Computed values

PBEsol run on Ge2SnSi3N8 in Pm (remark: doubtful) finished: harmonic average of the effective mass of holes over crystal directions = 8.001 mₑ
Stillinger-Weber (force field) run on Cd₅SSe₄ in #160 finished: average volume per atom = 27 Å3/atom
PBE run on zinc germanium dinitride in #160, Al on the Zn site, 1/7 substitution finished: substitutional energy = -2.6 eV
PBE0 run on lithium orthothioborate in #62, neutral vacancy on the S sublattice (site 1 of 2), 28-atom supercell finished: calculated largest gap near E_F = 3.387 eV, calculated HOMO-LUMO energy gap ΔE_HL = 3.387 eV
HSE06 run on HfO₄V in #31, neutral vanadium-on-Hf antisite defect, 24-atom supercell (remark: doubtful) finished: calculated largest gap near E_F = 1.302 eV
rev-vdW-DF2 run on GeSb2Se4, sheet (remark: doubtful) finished: electron affinity = 5.0 eV
vdW-DF-C09 run on WVS4 in P-6m2, Br substituting for S (next to 3 V), 25% Br (remark: doubtful: the average over energy may be far from the value at the Fermi level itself, and can even change the other way) finished: DOS within ~0.4 eV of E_F = 0.117 states/eV per atom
LDA run on cadmium gallium oxide spinel, neutral vacancy on the Cd sublattice, 28-atom supercell finished: total spin magnetic moment of the cell = 2 μB, maximum site-projected spin moment = 0.427 μB
PBE run on rocksalt scandium(III) nitride, vanadium on the Sc site, 1/16 substitution finished: total spin magnetic moment of the cell = 1.187 μB, maximum site-projected spin moment = 0.823 μB
PBE+D3(BJ) run on GeS₂Se₂Sn in #6, Al on the Ge site, 1/4 substitution finished: cell parameter a = 5.961 Å, cell parameter along the b axis = 3.584 Å, c = 6.281 Å, average distance from the dopant site to its 6 nearest neighbors = 2.520 Å, volume change per atom = -0.305 %
LDA run on Cd₄SSeTe₂ in #25 finished: cell parameter a = 4.365 Å, cell parameter along the b axis = 8.738 Å, c = 6.129 Å
HSE06@PBE run on GaAlSb2 in P-4m2, (100) surface, 19.6 Å film finished: E_vac − E_VBM = 4.9 eV
HSE06@PBE run on Cd₂SeTe in #156, (112̄0) surface plane, film 8.9 angstroms in thickness finished: electron affinity = 3.8 eV
PBEsol run on AlC₂CdTi₄ in #187 finished: min. optical phonon freq. at Γ (imag. as negative) = 77.92 cm⁻¹
MACE-MPA-0 (machine-learned potential) run on FePd in R-3m finished: average volume per atom = 14 Å3/atom
PBE run on O₆Se₂Sn in #205, vanadium on the Sn site, 1/4 substitution finished: calculated largest gap near E_F = 1.908 eV, calculated HOMO-LUMO energy gap ΔE_HL = 0.000 eV
PBEsol run on Pb₂SSe in #129, (100) surface plane, film 8.6 angstroms in thickness finished: E_vac − E_VBM = 4.6 eV
r²SCAN run on W3MoSi8 in Cmmm finished: average volume per atom = 13 Å3/atom
vdW-DF-cx run on zirconium(IV) oxide in #137, (100) surface plane, film 9.0 angstroms in thickness finished: electron affinity = 2.2 eV; vs expt.: ZrO2 (phase not stated): electron affinity 2.07 eV
HSE06 run on CdCl₆Ti, Nb on the Ti site in a sheet, 1/4 substitution finished: electron affinity = 5.4 eV
PBEsol+D3(BJ) run on rubidium hexafluoroarsenate(V) in #148, (112̄0) surface plane, film 3.8 angstroms in thickness finished: E_vac − E_VBM = 9.2 eV
PBE run on Al₂NP in #160, Ge on the P site, 7.69% Ge-doped (remark: doubtful) finished: total spin magnetic moment of the cell = 0.495 μB, maximum site-projected spin moment = 0.088 μB
LAK run on InGaAlP3 in Cm, (010) surface, 6.0 Å film finished: electron affinity = 4.7 eV
LDA run on Sc3InN4 in Pmmm, neutral Li interstitial, 32-atom cell, from the pure elements (remark: doubtful: it includes the strain energy of another functional's geometry) finished: E_f = 1.8 eV